First-principles data

BC<sub>2</sub>N (#17), (110) slab, 7.7-Å-thick slab by MS2 → valence band maximum below the vacuum level 5.26 eV
HfO<sub>2</sub> (#137), (100) slab, 19.5-Å-thick slab by GGA-PBE → valence band maximum below the vacuum level 5.68 eV
In<sub>6</sub>Te<sub>5</sub>S, 2D sheet by LDA (remark: doubtful) → valence band maximum below the vacuum level 5.77 eV
ordered MoS<sub>1.5</sub>Se<sub>0.5</sub> (#11), 2D sheet, 1-layer slab by r²SCAN (remark: doubtful) → valence band maximum below the vacuum level 6.17 eV